Computed values

We ran sX-LDA on C14H12N2O4 [P-1, no. 2] (remark: doubtful) and found that its harmonic mean of the directional hole effective masses is 3.676 m₀. When HfRh5 [Cmmm, no. 65] (-1.5% biaxial strain in the (100) plane) is calculated with vdW-DF-cx, the density of states within about 0.2 eV of the Fermi energy is 1.139 states/eV per atom. When copper(II) molybdate (CuMoO4) [Cmcm, no. 63] is calculated with HSE, the calculated E_g is 3.48 eV. We ran SOGGA11 on CaMgGe [P-62m] (+2.4% uniaxial strain along [0001], other dimensions held) and found that its strong-absorption onset (α = 10 μm⁻¹) is 1.472 eV, its 589 nm reflectivity is 57.94 %, its index of refraction at 589 nm is 4.554, its k at 589 nm is 3.531, its index of refraction at 193 nm is 0.817 and its k at 193 nm is 1.694. We ran r2SCAN+rVV10 on Ca2ZrSnO6 [Pmm2, no. 25] (remark: doubtful) and found that its harmonic mean of the directional hole effective masses is 1.606 m₀. When Ru3Ag2NiAl2 [P4/mmm] (on the lattice of Ru3Ir2NiAl2) is calculated with r²SCAN (remark: doubtful: the run may have ended in a false, metastable or unconverged electronic or spin state), the density of states within about 0.2 eV of the Fermi energy is 0.839 states/eV per atom, the degree of spin polarisation around E_F is -23.29 % and the maximum site-projected spin moment is 1.053 μ_B. When Hf4Pt3Pd [Pm] is calculated with SevenNet-0 (machine-learned potential), the wavenumber of the lowest-lying optical phonon at the Brillouin zone centre (negative if imaginary) is 37.72 cm⁻¹. We ran HSE on CoCrRhSe4 [Cm] (spins parallel) and found that its maximum site-projected spin moment is 3.167 μ_B. We ran rVV10 on urea phase IV (CH4N2O) (at 1 GPa) (remark: doubtful) and found that its electron effective mass m* is 1.03 m₀. When Y3Ru2Zn4 [C2/m, no. 12] (+1% biaxial strain in the (001) plane) is calculated with HSE, the density of states within about 0.2 eV of the Fermi energy is 0.453 states/eV per atom, the energy relative to the unstrained structure is 1.282 meV per atom and the mean biaxial stress (tension positive) is 1.018 GPa. We ran MACE-MPA-0 (machine-learned potential) on Pd4Ag3Al [I4/mmm] (remark: without LO-TO splitting) and found that its maximum zone-center phonon frequency (no LO-TO splitting) is 209 cm⁻¹. When ordered MoTiS1.5Te2.5 [P3m1, no. 156] is calculated with optB88-vdW, the density of states within about 0.4 eV of the Fermi energy is 0.462 states/eV per atom.